- Fr2NaPuAt6 (space group Fm-3m): r2SCAN+rVV10 mean Fr Bader volume 50.9 Å³, mean Na Bader volume 9.6 Å³, mean Pu Bader volume 23.1 Å³, mean At Bader volume 60.0 Å³
- C16H40As2N2Se6 (space group P-1): r2SCAN+rVV10 electric field gradient Vzz at As -18.2 ×10²¹ V/m², quadrupole asymmetry parameter for arsenic 0.20, size of the As NMR quadrupolar coupling CQ 137 MHz, highest zero-field quadrupole resonance frequency of the As nuclei 68.8 MHz, electric field gradient Vzz at N 0.177 ×10²¹ V/m², quadrupole asymmetry parameter for nitrogen 0.91
- Na2AgICl6 (space group P1): r2SCAN+rVV10 hole mass along an axis tilted 9° from [011] 0.62 m_e, valence-band hole effective mass at an angle of 11° to the reciprocal axis a* 3.0 m_e, hole mass along an axis tilted 7° from [01−1] 5.2 m_e
- Sr6Cr2RuO12 (space group P-1): r2SCAN+U modulus of rigidity (G) 79.8 GPa, Young's modulus (Y) 200 GPa, Poisson ratio (ν) 0.25, density ρ 5.49 g/cm^3, bulk modulus of elasticity 136 GPa, universal anisotropy index A^U 0.07
- YNbGa (space group P4/nmm): r²SCAN bulk modulus B0 88 GPa
- Mg2AuGa (space group Fm-3m): r²SCAN distance between the nearest magnesium and gold atoms 2.85 Å, distance between the nearest magnesium and gallium atoms 2.85 Å
- C16H22Ce2O14P4 (space group P-1): r2SCAN+rVV10 elastic stiffness C11 45.2 GPa, elastic stiffness C12 25.6 GPa, elastic stiffness C13 20.8 GPa, elastic stiffness C22 61.6 GPa, elastic stiffness C23 25.6 GPa, elastic stiffness C33 61.2 GPa
- C11H13Br2N3Ni (space group P-1): r2SCAN+rVV10 electric field gradient Vzz at Ni -2.82 ×10²¹ V/m², quadrupole asymmetry parameter for nickel 0.65, size of the Ni NMR quadrupolar coupling CQ 11.1 MHz, highest zero-field quadrupole resonance frequency of the Ni nuclei 5.91 MHz
- Sc2NiAuC (space group P4/mmm): r²SCAN C 2p orbital occupancy per atom 3.6, occupied C 2p band center relative to the Fermi level -3.64 eV
- zinc metasilicate ilmenite: r²SCAN ΔE_hull 115 meV atom⁻¹, E_coh per atom 5.31 eV/atom, density ρ 5.24 g/cm^3 [experiment: density = 5.253 g/cm³ (ilmenite, X-ray density, powder X-ray diffraction)]
- TaFeRuPt (space group Pmmm): r²SCAN elastic stiffness C11 398 GPa, elastic stiffness C12 220 GPa, elastic stiffness C13 189 GPa, elastic stiffness C22 336 GPa, elastic stiffness C23 181 GPa, elastic stiffness C33 346 GPa
- LaPdAuGa2 (space group P4/nmm): r²SCAN density of states at the Fermi level 0.52 per eV per atom
- Y8Ge3Se3S (space group R-3m): r2SCAN+rVV10 mean Y Bader volume 18.7 Å³, mean Ge Bader volume 34.8 Å³, mean Se Bader volume 32.7 Å³, mean S Bader volume 28.6 Å³
- Cs2NiMnS4 (space group Fddd): r2SCAN+rVV10 electric field gradient Vzz at Cs 4.72 ×10²¹ V/m², quadrupole asymmetry parameter for cesium 0.55, size of the Cs NMR quadrupolar coupling CQ 0.392 MHz, highest zero-field quadrupole resonance frequency of the Cs nuclei 0.081 MHz, electric field gradient Vzz at Ni 1.70 ×10²¹ V/m², quadrupole asymmetry parameter for nickel 0.21
- Na5InO4 (space group Pmmn): r²SCAN bulk modulus B0 56 GPa
- LaCu2GeSi (space group I4mm): r²SCAN ε2^inter(3 eV) 14, ε2^inter(5 eV) 10